Computed values

V2Pt3 [I4/mmm] was studied in r2SCAN+D4, where its total magnetic moment per atom equals 0.0 μB per atom.